Calculations on trigonal Y₃Sc₂AlN₆ (yttrium scandium aluminum nitride) (P3m1, No. 156) (P3m1 order with 21% unlike pairs) with DFT (LDA) (remark: doubtful: it includes the strain energy of another functional's geometry) yield an energy relative to the P3m1 order with 29% unlike pairs of 3.287 meV/atom.